Simulation summary

Calculations on SrIr2O6 in P-31m, No. 162 with MACE-MPA-0 (machine-learned potential) yield an enthalpy of formation of -1.4 eV atom⁻¹.
Calculations on Sc2SnSe4 in Fd-3m, No. 227 with PET-MAD-S 1.6 (machine-learned potential) (remark: without LO-TO splitting) yield a highest optical phonon frequency at Γ of 262 cm^-1.